DFT results

1. LiPdScSn (No. 216), (110) slab, 6.8 Å film: DFT-PBEsol surface energy 1.3 J m-2
2. CdHgS2 (Pna21), (100) surface, 14.3 Å film: r²SCAN+D3(BJ)-ATM+SOC (remark: doubtful: it includes the strain energy of another functional's geometry) surface energy 0.4 J m-2
3. AlCaCu (No. 62), (100) slab, 3.5 Å film: DFT-HSE06 (remark: doubtful: it includes the strain energy of another functional's geometry) surface energy 1.0 J m-2
4. AuIn (No. 194), (10-10) slab, 7.4 Å film: PET-OMat-S (machine-learned potential) surface energy 0.5 J m-2
5. MgZnSe2 (I-42d), (110) surface, 6.2 Å film: DFT-PBEsol surface energy 0.5 J m-2
6. Sb2SiZr6 (No. 189), (10-10) slab, 13.0 Å film: r²SCAN+SOC (remark: doubtful: it includes the strain energy of another functional's geometry) surface energy 1.5 J m-2
7. AlLaMgPd2 (No. 129), (100) slab, 6.4 Å film: r²SCAN+rVV10 surface energy 1.3 J m-2
8. calcium iridate (CaIrO3) (No. 148), (0001) slab, 14.5 Å film: MACE-MPA-0 (machine-learned potential) surface energy 0.6 J m-2